{"formula": "aqueous Si–O hydrolysis (cluster: Si(OH)3-OSi(OSiH3)3, model for: SiO2, reagent: H2O, assisting species: H3PO4)", "case": "extra explicit waters: 3, etchant: 1 M, mechanism: associative, path: alternative to the lowest found", "xc": "PBE0-D3(BJ)/SMD//B3LYP-D4", "remark": "this method missed its lab check", "Gibbs free energy of activation ΔG‡ at 25 °C for the greatest climb from the reactants or any previously reached minimum [kJ mol⁻¹]": 65.6}
{"formula": "tin silicate model compound SiF3-OSn(OH)3 undergoing Si–O cleavage by OH⁻ in aqueous medium", "case": "extra explicit waters: 3, etchant: 1 M, mechanism: associative", "xc": "PBE0-D3(BJ)/SMD//B3LYP-D4", "remark": "this method missed its lab check; the metal has fewer neighbors than in many solids, so may react far more easily than its film; the metal may hold too few waters; forms with a further bridge, which can be much lower, were left out", "Gibbs free energy of activation ΔG‡ at 25 °C for the greatest climb from the reactants or any previously reached minimum [kJ mol⁻¹]": 30.4, "log10 of the pseudo-first-order Eyring rate constant per bond in s⁻¹ at 25 °C and 1 mol/L etchant": 7.5}
{"formula": "the aqueous oxidation of the Si-C bond of Si(OH)2F-CH2SiH3 (a cluster model of SiC or SiCO) by peracetic acid", "case": "3 further explicit waters, etchant at 1 mol/L, an alternative to the lowest path found, multistep oxidation", "xc": "PBE0-D3(BJ)/SMD//B3LYP-D4", "remark": "this method missed its lab check", "Gibbs free energy of activation ΔG‡ at 25 °C for the greatest climb from the reactants or any previously reached minimum [kJ mol⁻¹]": 131.8}
{"formula": "splitting of the silicon model compound Si(OH)3-Si(SiH3)3 at the Si-Si bond by the OH⁻ anion in water", "case": "extra explicit waters: 3, etchant: 1 M, mechanism: associative", "xc": "ωB97M-V/C-PCM//B3LYP-D4", "remark": "this method missed its lab check", "Gibbs free energy of activation ΔG‡ at 25 °C for the greatest climb from the reactants or any previously reached minimum [kJ mol⁻¹]": 50.2, "log10 of the pseudo-first-order Eyring rate constant per bond in s⁻¹ at 25 °C and 1 mol/L etchant": 4.0}
{"formula": "Si(NHSiH3)3-NH2 + H2O reaction in aqueous solution (H2PO4⁻-assisted Si–N cleavage, silicon nitride cluster model)", "case": "extra explicit waters: 3, etchant: 1 M, mechanism: associative, path: alternative to the lowest found", "xc": "LC-ωPBE-D3(BJ)/SMD//B3LYP-D4", "remark": "this method missed its lab check; ωB97M-V's Si-N barriers are far below those from measured etch rates", "Gibbs free energy of activation ΔG‡ at 25 °C for the greatest climb from the reactants or any previously reached minimum [kJ mol⁻¹]": 50.7}
{"formula": "aqueous oxidation of the Si-Si bond of SiH(NH2)2-SiH3 (a cluster model of silicon-rich nitride) by peracetic acid", "case": "with 3 extra water molecules treated explicitly, 1 mol L⁻¹ etchant, oxidation via a multistep mechanism", "xc": "r2SCAN-D4/SMD//B3LYP-D4", "remark": "this method missed its lab check", "Gibbs free energy of activation ΔG‡ at 25 °C for the greatest climb from the reactants or any previously reached minimum [kJ mol⁻¹]": 26.0, "log10 of the pseudo-first-order Eyring rate constant per bond in s⁻¹ at 25 °C and 1 mol/L etchant": 8.2}
{"formula": "the aqueous cleavage of the Ge-H bond of GeH(SiH3)2-H (a cluster model of SiGe) by water (helped by NH3)", "case": "3 further explicit waters, etchant at 1 mol/L, direct path with no adduct", "xc": "LC-ωPBE-D3(BJ)/SMD//B3LYP-D4", "remark": "this method missed its lab check; ωB97M-V's barriers for Ge and SiGe are far above those from measured etch rates", "Gibbs free energy of activation ΔG‡ at 25 °C for the greatest climb from the reactants or any previously reached minimum [kJ mol⁻¹]": 144.9, "log10 of the pseudo-first-order Eyring rate constant per bond in s⁻¹ at 25 °C and 1 mol/L etchant": -12.6}
{"formula": "the aqueous oxidation of the Si-H bond of Si(OH)-H on an edge of a ten-atom cage cut from silicon and capped with H, as on a (100) face (a cluster model of silicon) by H2O2 with HCl", "case": "3 further explicit waters, etchant at 1 mol/L, its parts already together, an alternative to the lowest path found, one-step oxidation", "xc": "PBE0-D3(BJ)/SMD//B3LYP-D4", "remark": "this method missed its lab check", "Gibbs free energy of activation ΔG‡ at 25 °C for the greatest climb from the reactants or any previously reached minimum [kJ mol⁻¹]": 93.7}
{"formula": "NH3-promoted aqueous Ge-Ge hydrolysis in germanium modeled as the GeH(GeH3)(OH)-GeH3 cluster", "case": "extra explicit waters: 3, etchant: 1 M, mechanism: associative", "xc": "r2SCAN-D4/SMD//B3LYP-D4", "remark": "this method missed its lab check; ωB97M-V's barriers for Ge and SiGe are far above those from measured etch rates", "Gibbs free energy of activation ΔG‡ at 25 °C for the greatest climb from the reactants or any previously reached minimum [kJ mol⁻¹]": 97.9, "log10 of the pseudo-first-order Eyring rate constant per bond in s⁻¹ at 25 °C and 1 mol/L etchant": -4.4}
{"formula": "Si–O bond-breaking reaction between the F⁻ ion and Si(OH)3-OH under aqueous conditions", "case": "1 extra explicit H2O, etchant concentration 1 mol/L, stepwise via adduct", "xc": "ωB97M-V/SMD//B3LYP-D4", "remark": "this method missed its lab check; with so few waters the barrier may be far off", "Gibbs free energy of activation ΔG‡ at 25 °C for the greatest climb from the reactants or any previously reached minimum [kJ mol⁻¹]": 57.1, "log10 of the pseudo-first-order Eyring rate constant per bond in s⁻¹ at 25 °C and 1 mol/L etchant": 2.8, "Eyring log(k_2/M⁻¹ s⁻¹) per bond at 25 °C and infinite dilution": 5.2}
{"formula": "the aqueous cleavage of the Si-O bond of Si(OSiH3)(OH)2-OH (a cluster model of SiO2) by two HF", "case": "3 further explicit waters, etchant at 1 mol/L, its parts already together, associative path", "xc": "r2SCAN-D4/SMD//B3LYP-D4", "remark": "this method missed its lab check", "Gibbs free energy of activation ΔG‡ at 25 °C for the greatest climb from the reactants or any previously reached minimum [kJ mol⁻¹]": 51.8, "decadic logarithm of the Eyring–Polanyi rate per bond in s⁻¹ at 25 °C with the pre-formed etchant complex at 1 mol dm⁻³": 3.7}
{"formula": "cleavage of the Si–O bond by HF in water for the Si(OH)2F-OSi(OH)3 cluster model of SiO2", "case": "1 extra explicit H2O, etchant concentration 1 mol/L, stepwise via adduct", "xc": "r2SCAN-D4/SMD//B3LYP-D4", "remark": "this method missed its lab check", "Gibbs free energy of activation ΔG‡ at 25 °C for the greatest climb from the reactants or any previously reached minimum [kJ mol⁻¹]": 45.5, "log10 of the pseudo-first-order Eyring rate constant per bond in s⁻¹ at 25 °C and 1 mol/L etchant": 4.8}
{"formula": "the aqueous cleavage of the Si-C bond of Si(OH)3-CH3 (a cluster model of a low-k organosilicate) by water", "case": "2 further explicit waters, in pure water, direct path with no adduct", "xc": "ωB97M-V/SMD//B3LYP-D4", "remark": "this method missed its lab check", "Gibbs free energy of activation ΔG‡ at 25 °C for the greatest climb from the reactants or any previously reached minimum [kJ mol⁻¹]": 216.3, "common logarithm of the transition-state theory (TST) rate per bond per second in pure water at 25 °C": -25.1}
{"formula": "breaking of the Al-P bond in a cluster model of AlP, AlCl2(H2O)-PH2, on reaction with OH⁻ in the aqueous phase", "case": "3 additional explicit waters, 1 M etchant, alternative (not the lowest) path, hydrolysis", "xc": "r2SCAN-D4/SMD//B3LYP-D4", "remark": "this method missed its lab check; the metal has fewer neighbors than in many solids, so may react far more easily than its film; the metal may hold too few waters; ωB97M-V's barriers on metals are below measured ones", "Gibbs free energy of activation ΔG‡ at 25 °C for the greatest climb from the reactants or any previously reached minimum [kJ mol⁻¹]": 46.1}
{"formula": "the aqueous oxidation of the Ge-Ge bond of GeH2(OH)-GeH3 (a cluster model of germanium) by H2O2 with NH3", "case": "3 further explicit waters, etchant at 1 mol/L, its parts already together, one-step oxidation", "xc": "LC-ωPBE-D3(BJ)/SMD//B3LYP-D4", "remark": "this method missed its lab check; ωB97M-V's barriers for Ge and SiGe are far above those from measured etch rates", "Gibbs free energy of activation ΔG‡ at 25 °C for the greatest climb from the reactants or any previously reached minimum [kJ mol⁻¹]": 139.2, "decadic logarithm of the Eyring–Polanyi rate per bond in s⁻¹ at 25 °C with the pre-formed etchant complex at 1 mol dm⁻³": -11.6}
{"formula": "the aqueous oxidation of the Si-Si bond of SiH(OSiH3)(SiH3)-SiH3 (a cluster model of silicon's native oxide) by peracetic acid with HF", "case": "3 further explicit waters, etchant at 1 mol/L, its parts already together, multistep oxidation", "xc": "PBE0-D3(BJ)/SMD//B3LYP-D4", "remark": "this method missed its lab check", "Gibbs free energy of activation ΔG‡ at 25 °C for the greatest climb from the reactants or any previously reached minimum [kJ mol⁻¹]": 81.8, "decadic logarithm of the Eyring–Polanyi rate per bond in s⁻¹ at 25 °C with the pre-formed etchant complex at 1 mol dm⁻³": -1.5}
{"formula": "aqueous cleavage of the Si-N bond of Si(OSi(OH)3)(OH)2-NHSiH3 (a cluster model of nitride with silica on it) by two HF", "case": "microsolvated by 3 additional H2O, c(preassociated etchant) = 1 mol/L, associative path", "xc": "LC-ωPBE-D3(BJ)/SMD//B3LYP-D4", "remark": "this method missed its lab check; ωB97M-V's Si-N barriers are far below those from measured etch rates", "Gibbs free energy of activation ΔG‡ at 25 °C for the greatest climb from the reactants or any previously reached minimum [kJ mol⁻¹]": 35.0, "decadic logarithm of the Eyring–Polanyi rate per bond in s⁻¹ at 25 °C with the pre-formed etchant complex at 1 mol dm⁻³": 6.7}
{"formula": "aqueous oxidation of the Si-Si bond of Si(OH)3-SiH2CH3 (a cluster model of carbon-doped silicon) by HO2⁻", "case": "with 3 extra water molecules treated explicitly, 1 mol L⁻¹ etchant, oxidation via a multistep mechanism", "xc": "r2SCAN-D4/SMD//B3LYP-D4", "remark": "this method missed its lab check", "Gibbs free energy of activation ΔG‡ at 25 °C for the greatest climb from the reactants or any previously reached minimum [kJ mol⁻¹]": 40.6, "log10 of the pseudo-first-order Eyring rate constant per bond in s⁻¹ at 25 °C and 1 mol/L etchant": 5.7}
{"formula": "aqueous oxidation of the Si-H bond of Si(OH)3-H by peracetic acid with HF", "case": "alternative pathway (not the lowest found), stepwise oxidation, +3 explicit H2O, 1 M etchant preassociated", "xc": "PBE0-D3(BJ)/SMD//B3LYP-D4", "remark": "this method missed its lab check", "Gibbs free energy of activation ΔG‡ at 25 °C for the greatest climb from the reactants or any previously reached minimum [kJ mol⁻¹]": 80.5}
{"formula": "Si–N bond scission in SiF3-NHBH2, a molecular model of SiBN, via acidic hydrolysis with H3O⁺ in water", "case": "extra explicit waters: 3, etchant: 1 M, mechanism: associative", "xc": "DLPNO-CCSD(T)/CBS//B3LYP-D4 plus ωB97M-V/SMD solvation", "remark": "this method missed its lab check; probably too high, as the hydronium must stay beside the bond; ωB97M-V's Si-N barriers are far below those from measured etch rates", "Gibbs free energy of activation ΔG‡ at 25 °C for the greatest climb from the reactants or any previously reached minimum [kJ mol⁻¹]": 96.8, "log10 of the pseudo-first-order Eyring rate constant per bond in s⁻¹ at 25 °C and 1 mol/L etchant": -4.2}
{"formula": "aqueous oxidation of the Ge-Ge bond of GeH3-GeH3 (a cluster model of germanium) by peracetic acid with HF", "case": "3 more explicit waters, c(etchant) = 1 mol/L, etchant preassembled, oxidation in one step", "xc": "r2SCAN-D4/SMD//B3LYP-D4", "remark": "this method missed its lab check; B3LYP-D4 and ωB97M-V disagree, so the saddle may be misplaced; ωB97M-V's barriers for Ge and SiGe are far above those from measured etch rates", "Gibbs free energy of activation ΔG‡ at 25 °C for the greatest climb from the reactants or any previously reached minimum [kJ mol⁻¹]": 95.7, "decadic logarithm of the Eyring–Polanyi rate per bond in s⁻¹ at 25 °C with the pre-formed etchant complex at 1 mol dm⁻³": -4.0}
{"formula": "Si–O bond-breaking reaction between the F⁻ ion and Si(OH)F2-OH under aqueous conditions", "case": "extra explicit waters: 3, etchant: 1 M, mechanism: associative", "xc": "r2SCAN-D4/SMD//B3LYP-D4", "remark": "this method missed its lab check", "Gibbs free energy of activation ΔG‡ at 25 °C for the greatest climb from the reactants or any previously reached minimum [kJ mol⁻¹]": 66.5, "log10 of the pseudo-first-order Eyring rate constant per bond in s⁻¹ at 25 °C and 1 mol/L etchant": 1.1}
{"formula": "oxidative attack of CH3C(O)OOH on the Si–H bond of the SiGe model cluster SiH(GeH3)(OH)-H in aqueous solution", "case": "3 additional H2O treated explicitly, etchant at 1 mol dm⁻³, oxidation in one elementary step as an alternative to the lowest route found", "xc": "LC-ωPBE-D3(BJ)/SMD//B3LYP-D4", "remark": "this method missed its lab check", "Gibbs free energy of activation ΔG‡ at 25 °C for the greatest climb from the reactants or any previously reached minimum [kJ mol⁻¹]": 154.1}
{"formula": "B(OH)2-OSi(OH)3 + HF2⁻ reaction in water (B–O cleavage, borosilicate glass cluster model)", "case": "no explicit water beyond the model, etchant concentration 1 mol·L⁻¹, associative mechanism", "xc": "ωB97M-V/C-PCM//B3LYP-D4", "remark": "this method missed its lab check; with so few waters the barrier may be far off", "Gibbs free energy of activation ΔG‡ at 25 °C for the greatest climb from the reactants or any previously reached minimum [kJ mol⁻¹]": 56.3, "log10 of the pseudo-first-order Eyring rate constant per bond in s⁻¹ at 25 °C and 1 mol/L etchant": 2.9}